First-principles data

Within PBEsol ΔSCF on r2SCAN+rVV10 geometries, a Ti atom (bonded to 4 I, and to 2 O of the surface) of intact adsorbed TiI4 on non-crystalline HfO<sub>2</sub> carrying 6.7 OH per nm² of surface (surface coverage 0.84 nm⁻²) (remark: not checked against measurements; one small patch, and a learned potential made the glass; less sure, as electrons probably drifted into a level that the hole pulls down; less sure for a transition metal in a compound) is found to have a core-level Ti 2p3/2 binding-energy shift (relative to Ti bonded to 4 I in gaseous titanium tetraiodide) of -1.41 eV.
Within HSE06 ΔSCF on r2SCAN+rVV10 geometries, a Ti atom (in HI2OTi; bonded to O and 2 I, and to 2 O of the surface) of the adsorbed product of the step O-TiI3* + H2O → O-TiI2(OH)* + HI (earlier: TiI4 binds at O-H and loses I as HI) on hydroxylated anatase TiO<sub>2</sub>(001) at a terminal OH coverage of 4.7 nm⁻² (surface coverage 0.78 nm⁻²) (remark: not checked against measurements; the real surface's full reconstruction is left out; the product may have lower forms; less sure for a transition metal in a compound) is found to have a core-level Ti 2p3/2 binding-energy shift (relative to Ti bonded to 4 I in gaseous titanium tetraiodide) of -0.28 eV.
Within RPBE ΔSCF on r2SCAN+rVV10 geometries, a surface Ti atom (bonded to 5 N, and to F of the adsorbate; 0.1 Å below the adsorbate-free surface's top heavy atom; one of 4 alike) beside the adsorbed product of the step WF5* → WF4* + F* (earlier: WF6 dissociates at its bond to F) on clean TiN(100) surface (surface coverage 0.86 nm⁻²) (remark: its lab check passed, but had no case like this; the product may have lower forms) is found to have a Ti 2p3/2 core-level shift with respect to the substrate line of 0.07 eV.
A Ti atom (bonded to 4 Cl, and to 2 O of the surface) of intact adsorbed TiCl4 on hydroxylated monoclinic ZrO<sub>2</sub>(-111) surface (4.5 bridging OH/nm²) (surface coverage 0.75 nm⁻²) was studied in r2SCAN ΔSCF on r2SCAN+rVV10 geometries (remark: not checked against measurements; a bond of the surface opens; less sure, as electrons probably drifted into a level that the hole pulls down; less sure for a transition metal in a compound), where its Ti 2p3/2 XPS peak shift in binding energy, referenced to Ti with 4 bonded Cl neighbours in TiCl<sub>4</sub> vapour equals -2.21 eV and its final-state term of ΔBE(Ti 2p3/2) vs. gas-phase TiCl<sub>4</sub> (reference Ti bonded to 4 Cl) equals -1.58 eV.
Within PBEsol ΔSCF on r2SCAN+rVV10 geometries, a Ti atom (in I2Ti; bonded to 2 I, and to 2 O of the surface) of the adsorbed product of the step O-H* + O-TiI3* → (O)2TiI2* + HI (earlier: TiI4 binds at O-H and loses I as HI) on non-crystalline SiO<sub>2</sub> carrying 4.1 OH per nm² of surface (surface coverage 0.69 nm⁻²) (remark: not checked against measurements; one small patch, and a learned potential made the glass; the surface is metastable, as it has a lower form; the product may have lower forms; less sure for a transition metal in a compound) is found to have a core-level Ti 2p3/2 binding-energy shift (relative to Ti bonded to 4 I in gaseous titanium tetraiodide) of 0.15 eV.
A surface Ti atom (bonded to 6 Si, and to O, Cl and Mo of the adsorbate; 0.1 Å above the adsorbate-free surface's top heavy atom) beside reacted MoOCl4 (split into Cl2Mo (on Si and Ti), O (on Si and Ti) and 2 × Cl (on Ti)) on bare TiSi<sub>2</sub> (001) substrate (C54 phase) (surface coverage 0.64 nm⁻²) was studied in RPBE ΔSCF on r2SCAN+rVV10 geometries (remark: its lab check passed, but had no case like this; the thin slab distorts; the surface is metastable, as it has a lower form; other products may be lower), where its Ti 2p3/2 core-level shift with respect to the substrate line equals 0.71 eV.